First-principles data

Formula  Space group  Case  Method  Remark  Result
gas-phase ion-pair formation e⁻ + NiH(dmap) → NiH⁻ + dmap⁺ (rearranged) + e⁻  -  dmap: 1-dimethylamino-2-propoxo  ωB97M-V//ωB97X-D3(BJ)  not checked against measurements; a ground state's spin is unsure  0 K thermochemical threshold energy 8.04 eV
gaseous GaCl(NH3)  -  name: amminechlorogallium  PBE0-D3(BJ)//ωB97X-D3(BJ)  not checked against measurements  ionisation energy (vertical) 8.65 eV; IP_ad 8.01 eV
a 5-atom Mg cluster on Si(111), with one H on each top Si atom  -  lowest flat-lying form  r2SCAN+rVV10  the flat form may be barely stable, or a saddle  shortest intracluster Mg–Mg distance 3.00 Å; shortest interatomic distance to H in the surface 2.38 Å; net atomic charge summed over the cluster, Bader method 1.07 e; μ_spin(cluster), Hirshfeld 0.0 μB; adhesion energy from a single-point free-cluster reference at the supported geometry (positive if bound) 1.11 eV
amorphous In-Ga oxide (In:Ga = 1:5)  -  Ga atom (neighbours O at 1.88, 1.89, 1.89, 1.93 and 2.06 Å; nearest metal Ga at 2.97 Å; 4.84 Å from the defect) at an O vacancy (charge +1; the missing O was bonded to 3 Ga; nearest metals Ga at 1.8 Å, Ga at 2.2 Å, Ga at 2.4 Å, Ga at 3.4 Å and Ga at 3.5 Å)  LAK on r2SCAN geometries  a learned potential made the glass; this form is never the stable one in HSE06  l = 0 component of the spin population in the atom's PAW augmentation sphere 0.001 electrons; n_p↑ − n_p↓ within the atomic PAW sphere 0.001 electrons; local d spin magnetization in the PAW sphere 0.001 electrons
freestanding HfO2 membrane with (111) faces and 8 cation layers, derived from the polar oIII polymorph (Pca2_1)  -  polar axis ∥ c, adsorbate-free  PBEsol on r2SCAN+rVV10 geometries  not checked against measurements; includes the effect of the field from its faces' net charge  slab energy in excess of the bulk crystal divided by the total area of both surfaces 1.532 J/m²; E_rel (reference: bulk monoclinic P21/c) 328.4 meV per cation
a-InGaZnO (In:Ga:Zn = 1:1:2)  -  O atom (bonded to 1 Ga and 2 Zn at 1.83 to 1.99 Å), pristine, quenched model 5  HSE06 on r2SCAN geometries  such values missed their lab check; a learned potential made the glass  ¹⁷O C_Q 5.47 MHz
Ru(0001)-(2×2) with 0.25 ML of O in hcp sites  -  C atom (bonded to 2 H, O and C; one of 4 alike) of intact adsorbed Si(OEt)4, surface concentration Γ = 0.99 nm⁻²  PBEsol ΔSCF on r2SCAN+rVV10 geometries  not checked against measurements; the hole is probably overscreened in this small cell  core-level C 1s binding-energy shift (relative to C bonded to 2 H, O and C in gaseous Si(OEt)4, after adding the adsorbate-free surface's work function) -0.45 eV
isolated neutral K–Mo atom pair  -  lowest state found, impact parameter b = 0, vs. E_cm  scalar-relativistic PBE0  not checked against measurements  minimum approach distance at an energy of 1 eV 2.327 Å; minimum approach distance at an energy of 3 eV 2.010 Å; minimum approach distance at an energy of 10 eV 1.647 Å; minimum approach distance at an energy of 30 eV 1.357 Å; minimum approach distance at an energy of 100 eV 1.052 Å; minimum approach distance at an energy of 300 eV 0.810 Å
perovskite SrTiO3 with 1 Al and 1 Nb both substituting for Ti per 8 formula units  -  lowest-energy configuration found, zero stress, space group Pm, pseudocubic axes with a ≤ b ≤ c  GGA-PBEsol  not checked against measurements; the cell is polar, so this may be a frozen ferroelectric's response; omits the quantum motion that keeps real SrTiO3 non-polar; includes local shifts around the defects  ionic polarization P_ion (nominal charges) 6.0 μC/cm²
amorphous-phase TiO2  -  reaction Ti-O + H2 → Ti-H + H-O of one molecule with one Ti-O bond, one bond selected for low E_TS, r = 1.87 Å, CN(attacked Ti) = 5 O, CN(leaving O) = 3 Ti, θ(Ti–O–Ti) = 101° and 124° relative to the bond  transition-state theory on r2SCAN+rVV10  not checked against measurements; a learned potential made the glass; other bonds change too; may be several orders of magnitude too high; the search is unsure in glasses with a metal; reducing the cations instead may be far more favourable; includes the molecule's move from another atom, where it may react more easily; the attacked bond doesn't fully break; no tunnelling or back reaction  log₁₀ k (k in s⁻¹, from the reactant complex, 25 °C) 7.2
gas-phase reaction Bi(vinyl)3 → BiH(vinyl)2 + C2H2  -  -  PBE0-D3(BJ)  -  absolute wavenumber of the transition state's imaginary normal mode 453 cm^-1; internuclear distance of the partially broken C-H bond in the activated complex 1.303 Å; internuclear distance of the partially broken Bi-C bond in the activated complex 3.103 Å; forming Bi-H bond length in the transition state 2.046 Å
bare β-Si3N4(0001) surface  -  reaction HfCl4 → HfCl3* + Cl* (dissociative adsorption), 1.50 nm² surface cell  RPBE//r2SCAN+rVV10  r2SCAN+rVV10 missed its lab check on barriers; a higher saddle may lie on the way; other bonds change too; the saddle covers only a later part of the step  E_act, measured from the start of the reaction coordinate 1.51 eV; apparent activation energy (TS relative to the separated reactants) -1.33 eV; reverse reaction barrier 2.14 eV
polar orthorhombic (Pca21) Hf0.5Zr0.5O2 with La on 6.25% of the cation sites and compensating vacancies on 1.56% of the O sites  -  clamped to the polar phase's (001) plane at -1% biaxial strain, in its own lowest orientation, one quasi-random Hf15Zr15La2O63 cell  LDA  not checked against measurements  min(a_pc, b_pc, c_pc) 4.972 Å; intermediate pseudocubic lattice parameter 5.096 Å; longest cell edge in the pseudocubic setting 5.173 Å
gaseous IrOF2  -  name: difluorooxoiridium  binary-encounter-Bethe (BEB) theory on Hartree-Fock orbitals with an ωB97M-V threshold  not checked against measurements; Hartree-Fock's electronic state may differ from DFT's  total ionization cross section at an incident electron energy of 12 eV 0.0465 Å²; total ionization cross section at an incident electron energy of 15 eV 0.319 Å²; total ionization cross section at an incident electron energy of 20 eV 1.24 Å²; total ionization cross section at an incident electron energy of 30 eV 3.57 Å²; total ionization cross section at an incident electron energy of 50 eV 5.98 Å²; total ionization cross section at an incident electron energy of 70 eV 6.94 Å²
α-cristobalite SiO2(101) with 4.9 single silanols per nm²  -  gain peak (mostly the scissor of NH2 bonded to Hf and N) in the infrared difference spectrum (after less before, reacting groups only, field normal to the surface, 20 cm-1 line width) of the step O-HfCl3* + N2H4 → O-HfCl2(NHNH2)* + HCl (earlier: HfCl4 binds at O-H and loses Cl as HCl), 1.6 nm² cell  r2SCAN+rVV10  not checked against measurements; the product may have lower forms  increase in infrared intensity per cell (equivalent single line of the same height) 5.9 km/mol
interstitial Cu in amorphous TeO2  -  average of the lowest-energy sites of the cells  HSE06 on r2SCAN geometries  not checked against measurements; a learned potential made the glass  charge-state transition level (+2/+1) referenced to the VBM 1.86 eV; charge-state transition level (+1/-1) referenced to the VBM 2.37 eV
amorphous In-Ga-Zn oxide (In:Ga:Zn = 2:1:1)  -  O atom (bonded to 2 In and 2 Zn; 3.24 Å from the defect) at interstitial H (charge -1; as H on metal; nearest metals Ga at 1.8 Å, In at 2.0 Å, Zn at 2.5 Å, In at 3.1 Å and Ga at 3.2 Å)  LAK on r2SCAN geometries  such values missed their lab check; a learned potential made the glass; usually not the lowest form at this charge; the sign means little, as η is near 1  ¹⁷O C_Q 1.78 MHz
tetragonal (P42/nmc) ZrO2 doped with 6.25 at.% Ce (cation basis)  -  polar-phase (111) in-plane lattice, ε_∥ = -2%, this phase in its lowest-energy epitaxial orientation, single quasirandom Zr30Ce2O64 supercell  r2SCAN+rVV10  -  mean Born charge of cerium 5.41 e; mean Born charge of zirconium 5.47 e; mean Born charge of oxygen -2.73 e
amorphous In-Ga-Zn oxide (In:Ga:Zn = 2:2:1)  -  O atom (bonded to 1 In, 2 Ga and 1 Zn at 1.89 to 2.24 Å), defect-free, quenched sample 7  HSE06 on r2SCAN geometries  such values missed their lab check; a learned potential made the glass  ¹⁷O C_Q 1.72 MHz
amorphous Ga-Zn-O with Ga:Zn = 1:1  -  O atom (neighbours Ga at 1.84 Å (which has 4 O), Ga at 1.96 Å (5 O), Zn at 2.02 Å (4 O); 1.92 Å from the defect) at an O vacancy (charge +2; the missing O was bonded to 2 Ga and 1 Zn; nearest metals Ga at 1.9 Å, Ga at 2.0 Å, Zn at 2.2 Å, Zn at 3.1 Å and Ga at 3.2 Å)  r²SCAN  not checked against measurements; a learned potential made the glass; without the cell's charged background, about 0.2 eV higher per unit of positive charge; with the core hole its sign may differ  ΔE_B(O 1s, initial state) with respect to the pristine-film O average 0.29 eV; initial-state oxygen 1s core-electron binding energy minus that of the same atom without the defect 1.06 eV
InGaZnO4 with an amorphous structure  -  Ga atom (with a share of the trapped electrons; neighbours O at 1.91 and 1.98 Å; nearest metal Zn at 2.57 Å; 2.39 Å from the defect) at an O vacancy holding one H (charge -1; as H on metal; the missing O was bonded to 3 In and 1 Ga; nearest metals In at 2.1 Å, In at 2.3 Å, Ga at 2.4 Å, In at 2.6 Å and Ga at 3.7 Å)  LAK ΔSCF on r2SCAN geometries  not checked against measurements; a learned potential made the glass; metals trap two of the electrons, and in HSE06 such forms are almost never as stable as charge +1; without the cell's charged background, about 0.2 eV higher per unit of positive charge  Ga 2p XPS binding energy shift vs. the mean over Ga atoms in the defect-free film -0.04 eV
Cu  Fm-3m  cleavage through a sheet of interstitial H in the (111) plane, 18.09 H per nm² or 1 per primitive cell of the plane, neutral cell, cut between atomic planes 2.06 Å apart  r2SCAN+rVV10 on r2SCAN geometries  not checked against measurements  change in rigid work of separation per H atom relative to the pure crystal -0.36 eV; σ_max of the rigid traction–separation curve (estimated at the r²SCAN peak position) 17.6 GPa; relative change in peak traction compared with the pure crystal, estimated at the r2SCAN peak opening -26.7 %
RhF4 adsorbed on Rh(111)  -  -  r2SCAN+rVV10//rev-vdW-DF2  the same calculation in rev-vdW-DF2 missed its lab check on binding energies; the slab's lower magnetic state isn't used  free energy of adsorption with harmonic vibrational contributions at 200 °C and 10 Pa -3.21 eV; free energy of adsorption with harmonic vibrational contributions at 300 °C and 10 Pa -2.94 eV; free energy of adsorption with harmonic vibrational contributions at 400 °C and 10 Pa -2.67 eV
Br-doped Ir(100) (one substitutional dopant, site 1.8 Å below the surface)  -  relaxed Br position: off-site  RPBE on rescaled rev-vdW-DF2 geometries  the same calculation in rev-vdW-DF2 missed its lab check on pure metals; the real surface reconstructs, unlike this one; metastable, as the impurity lies over 1 eV lower away from the site  reaction energy for substituting Br for Ir, consuming HBr(g) and yielding ½ H2(g) and Ir(s) 4.34 eV; impurity segregation energy, E(this site) − E(same site type 3.8 Å deep) -0.99 eV
Be-doped monoclinic Hf0.5Zr0.5O2 (P21/c) with Be on 3.12% of cation sites and charge-compensating vacancies on 1.56% of O sites  -  fully relaxed, single Zr16Hf15BeO63 SQS  HSE  not checked against measurements  mean optical dielectric constant 4.33
H/O/TiN(111) with a full O layer on the next-layer N sites and an H:O ratio of 1:3, H sitting on O  -  reaction O-H* + AlMe2(OiPr) → O-AlMe(OiPr)* + CH4 (AlMe2(OiPr) = isopropoxodimethylaluminium), 0.93 nm² supercell  r2SCAN+rVV10  -  lower bound on the magnitude of the imaginary vibrational frequency at the transition state 1106 cm^-1; zero-point correction to the TS energy referenced to the separated reactants -0.06 eV
HI adsorbed on hydroxylated α-Al2O3(0001), with 15.3 bridging OH per nm²  -  coverage 0.73 per nm², reacted: split into I (unbound) and H (on O), 1 I-H bond opened  r2SCAN+rVV10  not checked against measurements; other products may be lower  E_ads for reactive adsorption from the gas phase (negative if exothermic) -1.24 eV
monoclinic (P21/c) HfO2 with Ba on 3.12% of the cation sites and compensating vacancies on 1.56% of the O sites  -  clamped to the polar phase's (001) plane at -1% biaxial strain, in its own lowest orientation, one quasi-random Hf31BaO63 cell  r2SCAN+rVV10  -  ρ 10.235 g/cm^3; effective frequency of the polar phonons 348 cm^-1
the gas-phase dissociative electron attachment e⁻ + ZnCl(Me-amd) → ZnCl + Me-amd⁻  -  Me-amd: N,N'-dimethylacetamidinato  PBE0-D3(BJ)//ωB97X-D3(BJ)  not checked against measurements  0 K thermochemical threshold energy 1.99 eV
the first intermediate in the aqueous cleavage of the Si-H bond of Si(GeH3)F2-H (a cluster model of SiGe) by HF2⁻  -  3 further explicit waters, etchant at 1 mol/L, associative path; at this point: adduct  ωB97M-V/SMD//B3LYP-D4  -  Wiberg bond index (WBI) for the Si-H bond to the departing group 0.86; intrinsic atomic orbital (IAO) charge on the Si center 1.40 e; IAO charge q(H) of the leaving atom -0.22 e
the product complex of the gas-phase ligand exchange IrF6 + SiH3N(CH3)2 → Ir(N(CH3)2)F5 + SiH3F  -  quartet  r2SCAN-D4//ωB97X-D3(BJ)  not checked against measurements; strong spin-orbit coupling is left out  enthalpy at 298 K with respect to the infinitely separated reactants -226.0 kJ mol⁻¹
oxygen vacancy with 2 incorporated hydrogen atoms near the interface of amorphous Al2O3 on amorphous In3GaZn2O8  -  a-Al2O3 side of interface 1, d = 5.2 Å  HISS  one site in one model; not checked against measurements  passivation energy gain relative to 2 free H atoms (positive = bound), for charge +1 both with and without the added atoms 3.89 eV; passivation energy gain relative to 2 free H atoms (positive = bound), for charge 0 both with and without the added atoms 5.65 eV